| crystal | space group | theory | calculated band-gap energy [eV] |
|---|---|---|---|
| TiZrH2 | Pmm2, orthorhombic | TPSS | 0.00 |